r2SCAN molecular dynamics run on Si (No. 227), struck Si lattice atom, struck atom bonded to 4 Si, 15.7 eV transferred, single event, 144 atoms per cell, 0 K, initial momentum along [0.03 -1 0.37], 43° off the direction to a bonded atom, Si lying 4.3 Å downrange at a lateral offset of 1.2 Å finished: excess potential energy over the defect-free crystal at t = 36.55 fs = 10.78 eV, excess potential energy over the defect-free crystal at t = 55.32 fs = 10.90 eV, excess potential energy over the defect-free crystal at t = 83.66 fs = 13.47 eV
r2SCAN molecular dynamics run on Si3N4, struck Si lattice atom, β-Si3N4 crystal structure, CN = 4 (N), 182-atom box at 0 K, knocked away from a bond partner at ca. 3° to their bond axis, 68° from a direct hit on a bonded neighbour, inclined 87° to c, N atom 4.8 Å downrange at a lateral offset of 1.4 Å, single run with E_PKA = 39.1 eV finished: excess potential energy over the defect-free crystal at t = 3.43 fs = 2.67 eV, excess potential energy over the defect-free crystal at t = 4.82 fs = 3.90 eV, excess potential energy over the defect-free crystal at t = 7.68 fs = 5.82 eV, excess potential energy over the defect-free crystal at t = 11.39 fs = 8.51 eV, excess potential energy over the defect-free crystal at t = 16.1 fs = 12.54 eV, excess potential energy over the defect-free crystal at t = 24.9 fs = 19.19 eV
r2SCAN molecular dynamics run on HfO2, struck O lattice atom, monoclinic baddeleyite structure, axes a < b < c, β = 99°, bonded to 3 Hf, 192-atom cell at 0 K, kicked along [-1 -0.35 0.36], 68° from pointing at a bonded neighbour, on a line that passes 0.8 Å from the Hf atom 3.5 Å ahead, one trajectory after a recoil of 35.7 eV finished: excess potential energy over the defect-free crystal at t = 312.26 fs = 15.11 eV, excess potential energy over the defect-free crystal at t = 469.75 fs = 12.47 eV
PBEsol on r2SCAN geometries run on GaAs (No. 216), struck As lattice atom, 144-atom simulation box at 0 K, individual trajectory at recoil energy 14.3 eV, 4 bonded Ga neighbours, impulse along [0.75 0.4 1] at 54° to the direction towards one of them, As atom 3.8 Å forward along the recoil axis and 1.3 Å off it (remark: not checked against measurements) finished: highest potential energy of any trajectory frame, referenced to the ideal crystal = 10.62 eV
RPBE on r2SCAN geometries run on AlN (P63mc), recoiling N atom, wurtzite structure, bonded to 4 Al, 192-atom cell at 0 K, kicked about 3° off the line of one of its bonds, away from that neighbour, 68° from pointing at a bonded neighbour, 106° from the c axis, on a line that passes 1.4 Å from the N atom 4.1 Å ahead, one trajectory after a recoil of 22.6 eV (remark: not checked against measurements) finished: highest potential energy of any trajectory frame, referenced to the ideal crystal = 16.72 eV
PBEsol on r2SCAN geometries run on MgO (No. 225), struck Mg lattice atom, 184-atom simulation box at 0 K, one trajectory at recoil energy 35.7 eV, 6 bonded O neighbours, knock-on direction tilted approx. 3° from [110] and 43° from the direction towards one of them, Mg atom 3.0 Å forward along the recoil axis and 0.1 Å off it (remark: not checked against measurements) finished: highest potential energy of any trajectory frame, referenced to the ideal crystal = 21.66 eV
r2SCAN run on SiO2, recoiling O atom, α-quartz structure, bonded to 2 Si, 180-atom cell at 0 K, kicked about 3° off [0001], 68° from pointing at a bonded neighbour, on a line that passes 1.2 Å from the O atom 3.0 Å ahead, one trajectory after a recoil of 14.3 eV (remark: not checked against measurements) finished: highest potential energy of any trajectory frame, referenced to the ideal crystal = 11.96 eV
RPBE on r2SCAN geometries run on Si2N2O, struck N lattice atom, sinoite structure, c < b < a, PKA bonded to 3 Si, 200-atom supercell, 0 K, recoil along [0.34 0.45 -1], 51° from the direction to a bonded neighbor, impact parameter 1.3 Å with the Si atom 1.1 Å ahead, single trajectory, PKA energy 17.2 eV (remark: not checked against measurements) finished: highest potential energy of any trajectory frame, referenced to the ideal crystal = 13.79 eV
HSE06 on r2SCAN geometries run on SiC (No. 216), struck C lattice atom, 184-atom simulation box at 0 K, individual trajectory at recoil energy 22.6 eV, 4 bonded Si neighbours, impulse along [1 0.08 0.09] at 55° to the direction towards one of them, C atom 4.3 Å forward along the recoil axis and 0.5 Å off it (remark: not checked against measurements) finished: highest potential energy of any trajectory frame, referenced to the ideal crystal = 19.09 eV
HSE06 on r2SCAN geometries run on SiGe (No. 216), struck Ge lattice atom, struck atom bonded to 4 Si, 18.8 eV transferred, single event, 144 atoms per cell, 0 K, initial momentum along [0.17 -1 0.01], 48° off the direction to a bonded atom, Si lying 4.3 Å downrange at a lateral offset of 1.6 Å (remark: not checked against measurements) finished: highest potential energy of any trajectory frame, referenced to the ideal crystal = 15.54 eV
RPBE on r2SCAN geometries run on WS2, struck S lattice atom, 2H polytype, bonded to 3 W, 150-atom cell at 0 K, at r2SCAN+rVV10's lattice, kicked about 3° off the line of one of its bonds, towards that neighbour, 3° from pointing at a bonded neighbour, 47° from the c axis, on a line that passes 0.1 Å from the W atom 2.4 Å ahead, one trajectory after a recoil of 17.2 eV (remark: not checked against measurements) finished: highest potential energy of any trajectory frame, referenced to the ideal crystal = 15.19 eV
RPBE on r2SCAN geometries run on Ge (No. 227), struck Ge lattice atom, struck atom bonded to 4 Ge, 13.1 eV transferred, single event, 144 atoms per cell, 0 K, initial momentum along [-1 -0.48 0.9], 16° off the direction to a bonded atom, Ge lying 2.4 Å downrange at a lateral offset of 0.7 Å (remark: not checked against measurements) finished: highest potential energy of any trajectory frame, referenced to the ideal crystal = 9.77 eV